First-principles data

With RPBE//r²SCAN+rVV10, we obtain for the reaction F(g) → F(surface) on F adsorbed on clean Cu(110), coverage 11.2 nm⁻² (simulation cell with a 0.72 nm² cross-section parallel to the surface) (remark: r2SCAN+rVV10 missed its lab check; a rebuilt layer, which a real surface needn't reach) a mean reaction energy (from zero up to this coverage) of -3.46 eV.

Calculations on the reaction 1/2 Cl2(g) → Cl(surface) on Cl-covered GaAs(110) at a coverage of 17.7 Cl atoms/nm², starting from the clean surface (simulation cell with a 1.35 nm² cross-section parallel to the surface) with r²SCAN+rVV10 (remark: this method missed its lab check on metals; a rebuilt layer, which a real surface needn't reach) yield a mean reaction energy (from zero up to this coverage) of -1.50 eV and a mean reaction energy (from 13.3 per nm² up to this coverage) of -1.20 eV.

With rev-vdW-DF2//r²SCAN+rVV10, we obtain for the reaction OH(surface) + 1/2 F2(g) → F(surface) + 1/2 O2(g) + 1/2 H2(g) on rearranged form of amorphous SiO2 with OH, after replacing 1.4 OH per nm² by F (1.45 nm² cell) (remark: not checked against measurements; one patch of a glass that a learned potential made) a mean reaction energy (from zero up to this coverage) of -0.63 eV.

Calculations on the reaction N(surface) + 3 HCl(g) → 3 Cl(surface) + NH3(g) on initially bare TiN(111), ending in Ti, after replacing 1.1 N per nm² by 3 Cl each (simulation cell with a 0.93 nm² cross-section parallel to the surface) with r²SCAN+rVV10 (remark: not checked against measurements; its electronic state is in doubt) yield a mean reaction energy (from zero up to this coverage) of -6.33 eV.

With r²SCAN+rVV10, we obtain for the reaction HBr(g) → Br(surface) + 1/2 H2(g) on Br adsorbed on clean Ag(100), coverage 18.1 nm⁻² (simulation cell with a 1.33 nm² cross-section parallel to the surface) (remark: this method missed its lab check; a rebuilt layer, which a real surface needn't reach) a mean reaction energy (from zero up to this coverage) of -0.89 eV.

Calculations on the reaction O(g) → O(surface) on Si0.5Ge0.5(100)-(2×1), with one H on each dimer atom, after adsorbing 6.5 O per nm² (1.23 nm² cell) with RPBE//r²SCAN+rVV10 (remark: r2SCAN+rVV10 missed its lab check on metals; a rebuilt layer, which a real surface needn't reach; one random arrangement of the alloy) yield a mean reaction energy (from zero up to this coverage) of -6.07 eV.

Calculations on the reaction O(surface) + H2S(g) → S(surface) + H2O(g) on rearranged form of bare monoclinic HfO2(001), after replacing 5.7 O per nm² by S (simulation cell with a 1.05 nm² cross-section parallel to the surface) with HSE06//r²SCAN+rVV10 (remark: not checked against measurements; a rebuilt layer, which a real surface needn't reach) yield a mean reaction energy (from zero up to this coverage) of -0.04 eV and a mean reaction energy (from 2.8 per nm² up to this coverage) of 0.15 eV.

Calculations on the reaction Br(g) → Br(surface) on Br-covered RuAl(110) at a coverage of 16.0 Br atoms/nm², starting from the clean surface (simulation cell with a 1.00 nm² cross-section parallel to the surface) with rev-vdW-DF2//r²SCAN+rVV10 (remark: r2SCAN+rVV10 missed its lab check; a rebuilt layer, which a real surface needn't reach; r2SCAN+rVV10's magnetism here may be an artefact) yield a mean reaction energy (from zero up to this coverage) of -2.56 eV.

Calculations on the reaction 1/2 S2(g) → S(surface) on initially bare Al(110), after adsorbing 13.3 S per nm² (0.90 nm² cell) with rev-vdW-DF2//r²SCAN+rVV10 (remark: r2SCAN+rVV10 missed its lab check; a rebuilt layer, which a real surface needn't reach) yield a mean reaction energy (from zero up to this coverage) of -2.60 eV and a mean reaction energy (from 8.9 per nm² up to this coverage) of -2.63 eV.

Calculations on the reaction NH3(g) → N(surface) + 3/2 H2(g) on germanium (100) surface, initially bare with p(2×2) buckled dimers, with 1.6 × 10¹⁴ N atoms/cm² adsorbed (simulation cell with a 1.28 nm² cross-section parallel to the surface) with r²SCAN+rVV10 (remark: this method missed its lab check on metals; a rebuilt layer, which a real surface needn't reach) yield a mean reaction energy (from zero up to this coverage) of 1.19 eV.

Calculations on the reaction HF(g) → HF(surface, split or whole) on restructured pre-fluorinated wurtzite ZnO(10-10) carrying F, following adsorption of 1.5 HF nm⁻² (simulation cell with a 1.34 nm² cross-section parallel to the surface) with HSE06//r²SCAN+rVV10 (remark: not checked against measurements; a rebuilt layer, which a real surface needn't reach) yield a mean reaction energy (from zero up to this coverage) of -1.12 eV and a mean reaction energy (from 0.7 per nm² up to this coverage) of -1.13 eV.

With RPBE//r²SCAN+rVV10, we obtain for the reaction N(g) → N(surface) on N adsorbed on clean Mo(100), coverage 1.3 nm⁻² (simulation cell with a 0.79 nm² cross-section parallel to the surface) (remark: r2SCAN+rVV10 missed its lab check; r2SCAN+rVV10's magnetism here may be an artefact) a mean reaction energy (from zero up to this coverage) of -6.96 eV.

Calculations on the reaction NH2(surface) + HBr(g) → Br(surface) + NH3(g) on slab of AlN(0001) passivated with NH2 on ¾ of its uppermost Al atoms and NH3 on the remaining ¼, after one-for-one replacement of NH2 by Br to a coverage of 1.0 Br/nm² (simulation cell with a 1.00 nm² cross-section parallel to the surface) with HSE06//r²SCAN+rVV10 (remark: not checked against measurements; the polar slab has an unscreened field) yield a mean reaction energy (from zero up to this coverage) of -0.90 eV.

Calculations on the reaction 1/2 Cl2(g) → Cl(surface) on Cl adsorbed on clean Ru(0001), coverage 4.0 nm⁻² (simulation cell with a 0.76 nm² cross-section parallel to the surface) with rev-vdW-DF2//r²SCAN+rVV10 (remark: r2SCAN+rVV10 missed its lab check) yield a mean reaction energy (from zero up to this coverage) of -2.55 eV and a mean reaction energy (from 1.3 per nm² up to this coverage) of -2.56 eV.

With RPBE//r²SCAN+rVV10, we obtain for the reaction H(g) → H(surface) on initially bare Ni(110), after adsorbing 5.9 H per nm² (0.68 nm² cell) (remark: r2SCAN+rVV10 missed its lab check; its electronic state is in doubt) a mean reaction energy (from zero up to this coverage) of -2.54 eV.

Calculations on the reaction HCl(g) → Cl(surface) + 1/2 H2(g) on Ir(111), with a quarter layer of O in fcc hollows (2×2), after adsorbing 15.7 Cl per nm² (simulation cell with a 1.02 nm² cross-section parallel to the surface) with RPBE//r²SCAN+rVV10 (remark: r2SCAN+rVV10 missed its lab check; a rebuilt layer, which a real surface needn't reach) yield a mean reaction energy (from zero up to this coverage) of 0.56 eV.

With RPBE//r²SCAN+rVV10, we obtain for the reaction F(g) → F(surface) on F-covered InP(110) at a coverage of 1.4 F atoms/nm², starting from the clean surface (simulation cell with a 1.47 nm² cross-section parallel to the surface) (remark: r2SCAN+rVV10 missed its lab check on metals) a mean reaction energy (from zero up to this coverage) of -3.78 eV.

With rev-vdW-DF2//r²SCAN+rVV10, we obtain for the reaction HF(g) → HF(surface, split or whole) on fluorinated monoclinic ZrO2(001), with 7.5 bridging F per nm², after adsorbing 7.5 HF per nm² (1.07 nm² cell) (remark: not checked against measurements; a rebuilt layer, which a real surface needn't reach) a mean reaction energy (from zero up to this coverage) of -1.25 eV and a mean reaction energy (from 5.6 per nm² up to this coverage) of -1.14 eV.

With RPBE//r²SCAN+rVV10, we obtain for the reaction O(surface) + 2 HF(g) → 2 F(surface) + H2O(g) on fluorine-modified α-Al2O3(0001) (10.2 O/nm² of the bare surface replaced, each by 2 F) (simulation cell with a 1.37 nm² cross-section parallel to the surface) (remark: not checked against measurements; a rebuilt layer, which a real surface needn't reach) a mean reaction energy (from zero up to this coverage) of -1.74 eV and a mean reaction energy (from 7.3 per nm² up to this coverage) of -1.11 eV.

Calculations on the reaction HBr(g) → Br(surface) + 1/2 H2(g) on silicon (100) surface, initially bare with p(2×2) buckled dimers, with 13.5 × 10¹⁴ Br atoms/cm² adsorbed (simulation cell with a 1.18 nm² cross-section parallel to the surface) with rev-vdW-DF2//r²SCAN+rVV10 (remark: r2SCAN+rVV10 missed its lab check on metals; a rebuilt layer, which a real surface needn't reach) yield a mean reaction energy (from zero up to this coverage) of -1.15 eV.

Calculations on the reaction N(surface) + 3/2 Cl2(g) → 3 Cl(surface) + 1/2 N2(g) on initially bare β-Si3N4(10-10), after replacing 0.8 N per nm² by 3 Cl each (1.32 nm² cell) with r²SCAN+rVV10 (remark: not checked against measurements; a rebuilt layer, which a real surface needn't reach) yield a mean reaction energy (from zero up to this coverage) of -9.15 eV.

With rev-vdW-DF2//r²SCAN+rVV10, we obtain for the reaction F(g) → F(surface) on initially bare CoSi2(111), ending in a Si-Co-Si trilayer, after adsorbing 8.2 F per nm² (simulation cell with a 1.10 nm² cross-section parallel to the surface) (remark: not checked against measurements) a mean reaction energy (from zero up to this coverage) of -5.29 eV.

With r²SCAN+rVV10, we obtain for the reaction I(g) → I(surface) on I adsorbed on clean Pt(111), coverage 5.0 nm⁻² (simulation cell with a 0.80 nm² cross-section parallel to the surface) (remark: this method missed its lab check; r2SCAN+rVV10's magnetism here may be an artefact) a mean reaction energy (from zero up to this coverage) of -2.93 eV.

Calculations on the reaction HF(g) → HF(surface, split or whole) on hydroxylated bixbyite Y2O3(111) (3.1 bridging OH/nm²) after adsorption of 0.5 HF/nm² (simulation cell with a 1.94 nm² cross-section parallel to the surface) with RPBE//r²SCAN+rVV10 (remark: not checked against measurements) yield a mean reaction energy (from zero up to this coverage) of -1.90 eV.